Simulation summary

a single Ni adatom on Zr(0001) | r2SCAN+rVV10 (remark: this method missed its lab check on barriers; the adatom is metastable, as it's lower once it enters or rearranges the surface; the slab's magnetism may be an artefact) | Ed (hopping, easiest direction) 0.209 eV